| Crystal | Space group | System | Method | Result |
|---|---|---|---|---|
| NaLiS2 | P63/mmc | - | r2SCAN meta-GGA | volumetric mass density 2.01 g/cm3; signed distance to the hull of all other phases (positive above) 44 meV per atom; cohesive energy (E_coh) 3.18 eV per atom |
| monoclinic PdIBr | P2₁/c | - | r2SCAN+rVV10 | total magnetic moment per atom 0.00 Bohr magnetons per atom |
| ZrTiC2 | R-3m | - | r2SCAN meta-GGA | volumetric mass density 5.83 g/cm3; signed distance to the hull of all other phases (positive above) 64 meV per atom; cohesive energy (E_coh) 7.33 eV per atom; DOS(EF) 0.13 per eV per atom |
| orthorhombic cesium bismuth hydride (Cs₂BiH) | Cmcm | - | r2SCAN meta-GGA | volume per atom 41.7 Å^3/atom |
| orthorhombic intermetallic CaZnAl₂ | Cmcm | - | r2SCAN meta-GGA | calculated energy band gap 0.00 eV |
| rhombohedral indium molybdenum oxide (In₆MoO₁₂) | R3̄ | temperature: 300 | Boltzmann equation in PET-MAD, on a structure that the potential relaxed and DFT didn't | mean phonon thermal conductivity κph at 300 K from the Peierls-Boltzmann equation with a learned interatomic potential 1.90 W m⁻¹ K⁻¹; κph at 300 K along the most thermally conductive direction, from the BTE using a machine learning potential (MLP) 2.38 W m⁻¹ K⁻¹; κL along the lowest-κ direction at 300 K (MLIP, BTE) 1.66 W m⁻¹ K⁻¹; MLIP-based Boltzmann-transport lattice thermal conductivity anisotropy (highest/lowest direction) at 300 K 1.43; κL,avg (300 K, isotopically pure, BTE, MLIP) 1.90 W m⁻¹ K⁻¹; avg. phonon linewidth/frequency (300 K, BTE, ML potential) 6.8 % |
| cubic calcium rhodium hydride (CaRhH₃) | Pm3̄m | - | linear response in r2SCAN | λ 0.16 |
| tetragonal cesium platinum germanide (CsPt₂Ge₂) | I4/mmm | - | r2SCAN+rVV10 | ħω_p (largest principal component) 4.02 eV; plasma frequency anisotropy (ωp,max − ωp,min) 2.29 eV |